DFT results

α-cristobalite SiO$_2$(101) slab with single (Q3) silanols at a coverage of 4.9 nm⁻², C atom (in a molecule with no bond to the surface; bonded to 3 H and C) of intact adsorbed butanal, coverage 0.61 per nm² | r2SCAN ΔSCF on r2SCAN+rVV10 geometries (remark: not checked against measurements; at best metastable, as a reacted form is lower) | core-level C 1s binding-energy shift (relative to C bonded to 3 H and C in gaseous butanal): -0.35 eV | initial-state part of the C 1s shift (relative to C bonded to 3 H and C in gaseous butanal): 0.36 eV | final-state (screening) part of the C 1s shift (relative to C bonded to 3 H and C in gaseous butanal): -0.71 eV